Task: estimate the r²SCAN result for Ar trapped at a vacancy in Ir in Fm-3m (Ar next to 12 Ir).
Answer: lowest of the three local vibrational mode energies of Ar (host atoms fixed) 24 meV, Ar vibrational energy ħω (middle of three modes, frozen host lattice) 24 meV and highest of the three localised-mode energies of argon (frozen host) 24 meV